Computed values

According to PBEsol, RuBC [#187] (on the lattice of CoBC) has an electronic DOS in a window of about ±0.2 eV centered on the Fermi energy of 0.800 states/eV per atom.
At the PBE level, Si4Ge3Sn [#8] (+1.6% uniaxial strain along [010]) shows a strain energy per atom of 2.257 meV atom⁻¹ and a σ (uniaxial, tension positive) of 1.936 GPa.
At the r2SCAN level, In2AlAsSb2 [#156] shows a calculated energy band gap of 0.00 eV.
At the PBEsol level, Hf2Si2PI [#99] (+2% uniaxial strain along [001]) shows a unit-cell parameter a of 3.550 Å, a c-axis lattice parameter of 9.030 Å, a theoretical density of 8.335 g cm⁻³, an average nearest-neighbor distance ⟨dNN⟩ of 2.657 Å, a shortest P nearest-neighbour distance of 2.642 Å and a longest center-to-vertex distance in the P coordination polyhedron of 2.642 Å.
At the PBEsol level, Fe2Co3Ni3 [P-4m2] shows an electronic DOS in a window of about ±0.2 eV centered on the Fermi energy of 0.770 states/eV per atom, a degree of spin polarisation around EF of -41.95 % and a maximum local spin moment of 2.645 μB.
According to r2SCAN+D3(BJ)-ATM, NbMoS4 [#187] (+3% biaxial strain in the (0001) plane) (remark: without LO-TO splitting) has a highest Γ-point phonon frequency of 430 1/cm.
At the PBEsol level, RhCoAu2 [#12] (on the lattice of RhCoPt2) shows an average nearest-neighbor distance ⟨dNN⟩ of 2.652 Å and a ⟨dNN⟩ (Au site, 12-fold coordination) of 2.689 Å.
At the PBEsol level, 10H-ZnS (+1.6% biaxial strain in the (10-10) plane) shows a strain energy per atom of 3.792 meV atom⁻¹ and a mean in-plane normal stress in the tension-positive convention of 2.115 GPa.
At the vdW-DF-cx level, InAlNSb [Cm] shows a volume per atom of 20.1 Å³/atom.
At the PBE level, AgTe [Pnma] shows an electron band mass of 0.20 mₑ.
According to PET-OMat-S (machine-learned potential), TiNb3N2 [#44] has a formation energy per atom of -0.94 eV atom⁻¹.
Experiment gives unstrained FePt3 (isoferroplatinum, Pm-3m) a density of 18.41 g/cm³ (calculated from X-ray cell). At the PBEsol level, FePt3 [#123] (+1.5% biaxial strain in the (001) plane) shows a unit-cell parameter a of 3.924 Å, a c-axis lattice parameter of 3.756 Å, a theoretical density of 18.41 g cm⁻³, an average nearest-neighbor distance ⟨dNN⟩ of 2.716 Å, a shortest Fe nearest-neighbour distance of 2.716 Å and a longest center-to-vertex distance in the Fe coordination polyhedron of 2.775 Å.